Computed values

O diffusion along the coherent interface of Ir(111) with Ru(0001), 1:1 surface unit cells, twist angle 0°, in-plane strain in Ru of 0.5% and 0.5% | r2SCAN (remark: this method missed its lab check; an idealized interface) | energy penalty for substitutional occupancy by O relative to its most stable state there 0.00 eV | interstitial O energy relative to the most stable O site there 0.23 eV
H interstitial at SiO₂/polar Al₀.₂₅Ga₀.₇₅N interfaces, 3.6 Å from interface 2 into the amorphous SiO₂ layer, N-polar Al₀.₂₅Ga₀.₇₅N(0001̄) in contact with a-SiO₂, +1 charge state bonded to 1 O, -1 charge state bonded to 1 Ga | HSE06 (remark: one site in one model; includes a wider rearrangement of the stack; this method missed its lab check; includes rebonding) | ΔQ = (Σ m_i ΔR_i²)^½ between charge states +1 and -1 15.4 amu^½ Å